Simulation summary

In experiments on TiAl (L1_0, P4/mmm), the cohesive energy is 4.51 eV per atom.
Q: What does the RPA on formation and cohesion (on r2SCAN's orbitals) give for gamma-titanium aluminide?
A: The cohesive energy by the RPA is 4.32 eV per atom.

Task: estimate the the RPA on formation and cohesion (on r2SCAN's orbitals) result for alpha2-trititanium aluminide.
Answer: cohesive energy by the RPA 4.53 eV per atom